monoclinic K2Cu2NpS4 in C2/m, #12 | r²SCAN | neptunium 5f band centre (filled states only, valence band top at zero): -1.21 eV | 3p orbital population per S atom (occupied states): 4.8 | sulfur 3p band centre (filled states only, valence band top at zero): -3.34 eV
tetradymite Bi2Te2S, S-on-Bi antisite (SBi) | HSE | trap level Et − Ev (+1/0): 0.28 eV | trap depth Ec − Et (+1/0): 0.50 eV | trap level Et − Ev (0/-1): 0.32 eV | trap depth Ec − Et (0/-1): 0.46 eV
monoclinic YSc2In3Se6 in C2/m, #12, Se vacancy (VSe), site 4i at 0.28 0 0.8 | DD-RSH-CAM | trap level Et − Ev (+2/+1): 0.10 eV | trap depth Ec − Et (+2/+1): 0.66 eV
monoclinic Lu6Ge4O17 in P2/c, #13, Cl at the O position (ClO), site 4g at 0.49 0.42 0.61 | r2SCAN with HSE06 band edges | trap depth Ec − Et (+1/-1): 1.11 eV
orthorhombic ScZrPtGa in Amm2, #38 | r²SCAN | principal component of the electric field gradient at the platinum site: 28.1 ×10²¹ V/m² | EFG asymmetry parameter η at the Pt site: 0.38
LuMn4Al8 in I4/mmm | r2SCAN + SOC | Mn orbital moment for magnetization along the c axis: 0.023 Bohr magnetons | orbital contribution to the Mn magnetic moment with spins oriented along the a axis: 0.016 Bohr magnetons
tetragonal Y4Pd2O in I4/mmm, #139 | r²SCAN | closest Y–O contact distance: 2.33 Å | closest Y–Pd contact distance: 2.70 Å
cubic Au3NbTe4 in P-43m, #215, mobile electrons | HSE06 + SOC | Seebeck coefficient (1e+18 cm⁻³ doping, 600 K): -792 μV/K | Seebeck coefficient (1e+19 cm⁻³ doping, 600 K): -594 μV/K | Seebeck coefficient (1e+20 cm⁻³ doping, 600 K): -395 μV/K | Seebeck coefficient (1e+21 cm⁻³ doping, 600 K): -196 μV/K